Computed values

Task: estimate the rev-vdW-DF2 result for an ordered monolayer of the carboxylic acid C11H5F17O2 (R-COOH → RCOO* + ½ H2, R = 1H,1H,2H,2H-perfluorodecyl) on bare Co(0001) surface (coverage 2.72 molecules nm⁻², 1 per surface cell) (remark: not checked against measurements; uncertain by about 0.2 μB).
Answer: change in the ferromagnetic slab's spin moment on coating -0.1 μB per molecule

Task: estimate the BEEF-vdW on rev-vdW-DF2 geometries result for an ordered monolayer of the thiol C6HF5S (R-SH → RS* + ½ H2, R = pentafluorophenyl) on bare Ni(111) surface (coverage 3.85 molecules nm⁻², 2 per surface cell) (remark: not checked against measurements; uncertain by about 0.2 μB).
Answer: change in the ferromagnetic slab's spin moment on coating -0.4 μB per molecule